DFT results

Q: What does RPBE give for orthorhombic ordered NiSn0.5Ge0.5 (#59) (slab: large)?
A: The adsorption energy of atomic carbon at the GGA-RPBE level is 3.20 eV, the CH3 adsorption energy using the revised PBE functional of Hammer, Hansen and Nørskov is 0.77 eV and the ΔE_C* − ΔE_CH3* from RPBE is 2.44 eV.

Q: What does RPBE give for a (11-21)-oriented hexagonal LuPtSn surface (#189)?
A: The adsorption energy of atomic carbon at the GGA-RPBE level is 3.26 eV, the CH3 adsorption energy using the revised PBE functional of Hammer, Hansen and Nørskov is 0.76 eV and the ΔE_C* − ΔE_CH3* from RPBE is 2.50 eV.

Q: What does RPBE give for a (001)-oriented orthorhombic PdSnTe surface (#61) (slab: large)?
A: The adsorption energy of atomic carbon at the GGA-RPBE level is 4.80 eV, the CH3 adsorption energy using the revised PBE functional of Hammer, Hansen and Nørskov is 1.31 eV and the ΔE_C* − ΔE_CH3* from RPBE is 3.49 eV.

Task: estimate the RPBE result for the (010) surface plane of orthorhombic molybdenum borocarbide (Mo2BC) (#63).
Answer: adsorption energy of atomic carbon at the GGA-RPBE level 2.80 eV

Task: estimate the RPBE result for a (331)-oriented cubic Li5IrPd4In6 surface (#216).
Answer: adsorption energy of atomic carbon at the GGA-RPBE level 2.77 eV

Q: What does RPBE give for a (0001)-oriented trigonal Ni2In2Ge surface (#164)?
A: The adsorption energy of atomic carbon at the GGA-RPBE level is 3.15 eV, the CH3 adsorption energy using the revised PBE functional of Hammer, Hansen and Nørskov is 0.66 eV and the ΔE_C* − ΔE_CH3* from RPBE is 2.49 eV.

Task: estimate the RPBE result for IrIn31Sb32 (Cm) (remark: relaxed again to a volume 9% larger than its try's).
Answer: adsorption energy of atomic carbon at the GGA-RPBE level 2.78 eV

Task: estimate the RPBE result for a (0001)-oriented trigonal Ta3Pt3WSe6S8 surface (#147).
Answer: adsorption energy of atomic carbon at the GGA-RPBE level 4.61 eV, CH3 adsorption energy using the revised PBE functional of Hammer, Hansen and Nørskov 1.23 eV and ΔE_C* − ΔE_CH3* from RPBE 3.38 eV

Q: What does RPBE give for triclinic Ni6IrZn3Al2 (#1)?
A: The adsorption energy of atomic carbon at the GGA-RPBE level is 1.93 eV.

Task: estimate the RPBE result for the (001) surface of Mn4GeSb (P4mm) (slab: large).
Answer: adsorption energy of atomic carbon at the GGA-RPBE level 2.65 eV, adsorption energy of atomic oxygen at the GGA-RPBE level 0.56 eV and RPBE adsorption energy difference E_ads(C) − E_ads(O) 2.09 eV

Q: What does RPBE give for a (010)-oriented orthorhombic Pd13Be11Ga2 surface (#65)?
A: The adsorption energy of atomic carbon at the GGA-RPBE level is 4.63 eV, the CH3 adsorption energy using the revised PBE functional of Hammer, Hansen and Nørskov is 0.88 eV and the ΔE_C* − ΔE_CH3* from RPBE is 3.75 eV.

Q: What does RPBE give for CrB-type zirconium monosilicide?
A: The adsorption energy of atomic carbon at the GGA-RPBE level is 2.51 eV.

Task: estimate the RPBE result for the (001) surface of ZrTi3Si4 (Pmmn).
Answer: adsorption energy of atomic carbon at the GGA-RPBE level 1.87 eV

Task: estimate the RPBE result for a (001)-oriented tetragonal Na17CaMg18RhBi17 surface (#99) (remark: relaxed again to a volume 8% larger than its try's).
Answer: adsorption energy of atomic carbon at the GGA-RPBE level 2.86 eV

Task: estimate the RPBE result for a (110)-oriented tetragonal Mg2Ir5ZnB2 surface (#127).
Answer: adsorption energy of atomic carbon at the GGA-RPBE level 0.90 eV, adsorption energy of atomic oxygen at the GGA-RPBE level -0.13 eV and RPBE adsorption energy difference E_ads(C) − E_ads(O) 1.03 eV

Task: estimate the RPBE result for a (001)-oriented monoclinic NaCaPr6Ni16In16 surface (#12) (remark: relaxed again to a volume 9% larger than its try's).
Answer: adsorption energy of atomic carbon at the GGA-RPBE level 2.43 eV, adsorption energy of atomic oxygen at the GGA-RPBE level -0.55 eV and RPBE adsorption energy difference E_ads(C) − E_ads(O) 2.98 eV

Q: What does RPBE give for the (210) surface of RhPdGa (Pnma)?
A: The adsorption energy of atomic carbon at the GGA-RPBE level is 1.61 eV.

Task: estimate the RPBE result for In2AsP (I-42d).
Answer: adsorption energy of atomic carbon at the GGA-RPBE level 4.02 eV

Q: What does RPBE give for a (001)-oriented monoclinic Pt4AgAu surface (#12)?
A: The adsorption energy of atomic carbon at the GGA-RPBE level is 4.51 eV, the CH3 adsorption energy using the revised PBE functional of Hammer, Hansen and Nørskov is 1.18 eV and the ΔE_C* − ΔE_CH3* from RPBE is 3.32 eV.